Computed values

monoclinic Pd8AgZn2 (C2/m), neutral H interstitial (H_i), 33 atoms per supercell / r2SCAN meta-GGA / largest shift of a host atom: 0.048 Å
hexagonal TaW2MoSe8 (P-6m2), neutral Li interstitial (Li_i), 36 atoms per supercell / r²SCAN+rVV10 / largest shift of a host atom: 0.187 Å
tetragonal RhNiCu6 (P4/mmm), neutral H interstitial (H_i), 32 atoms per supercell / r2SCAN meta-GGA / largest shift of a host atom: 0.077 Å
cubic IrPtSi (F-43m), neutral interstitial Si (Si_i), 48 atoms per supercell / r2SCAN meta-GGA / largest shift of a host atom: 0.089 Å
Li2HfBr6 (P-31m), neutral F interstitial, 27-atom cell / rev-vdW-DF2 / largest shift of a host atom: 1.041 Å
trigonal MgLaSn (P31m), neutral interstitial Sn (Sn_i), 27 atoms per supercell / r2SCAN meta-GGA / largest shift of a host atom: 1.788 Å
trigonal KLiRhF6 (P312), neutral interstitial F (F_i), 27 atoms per supercell / r2SCAN meta-GGA / largest shift of a host atom: 1.347 Å
hexagonal LaAg3Zn2 (P6/mmm), neutral interstitial La (La_i), 36 atoms per supercell / r2SCAN meta-GGA / largest shift of a host atom: 2.422 Å
monoclinic Cs2PaF7 (C2/c), neutral Li interstitial (Li_i), 40 atoms per supercell / DFT (PBEsol) / largest shift of a host atom: 0.589 Å
orthorhombic ordered InAs0.25Sb0.75 (Pmm2), neutral H interstitial (H_i), 32 atoms per supercell / r2SCAN meta-GGA / largest shift of a host atom: 0.481 Å
orthorhombic La2RhGe (Amm2), neutral interstitial Rh (Rh_i), 24 atoms per supercell / r2SCAN meta-GGA / largest shift of a host atom: 0.394 Å
rhombohedral AgZn5Ga4 (R-3m), neutral N interstitial (N_i), 40 atoms per supercell / r2SCAN meta-GGA / largest shift of a host atom: 0.277 Å
Ga6NPAs4 (Cm), neutral As-on-Ga antisite (site 4 of 6), 36-atom cell / r2SCAN meta-GGA / largest shift of a host atom: 0.884 Å
Ni5Si (Pmmn), neutral B interstitial, 24-atom cell / r2SCAN meta-GGA / largest shift of a host atom: 0.118 Å
monoclinic Pb4SnS4Se (C2/m), neutral Sn antisite on the Pb site (SnPb) (next to 6 S), 30 atoms per supercell / r2SCAN meta-GGA (remark: doubtful: the cells may differ in a second way, such as a distortion that only some of them made, so their differences needn't come from the stated change) / largest shift of a host atom: 0.219 Å
monoclinic ordered Hf0.2Zr0.8Se2 (C2/m), neutral interstitial Se (Se_i), 30 atoms per supercell / r²SCAN+D3(BJ) / largest shift of a host atom: 1.155 Å